- amorphous InGaZnO4, In atom (neighbours O at 2.01, 2.11, 2.16 and 2.30 Å; H at 1.75 Å; nearest metal Ga at 3.01 Å; 1.75 Å from the defect) at an O vacancy holding one H (charge -1; as H on metal; the missing O was bonded to 3 In and 1 Zn; nearest metals Zn at 1.6 Å, In at 2.0 Å, In at 2.3 Å, In at 2.5 Å and Ga at 3.6 Å): LAK on r2SCAN geometries (remark: such values missed their lab check, which had only other elements; a learned potential made the glass; metals trap two of the electrons, and in HSE06 such forms are almost never as stable as charge +1) C_Q (e²qQ/h) of ¹¹⁵In -278 MHz, EFG asymmetry parameter η 0.41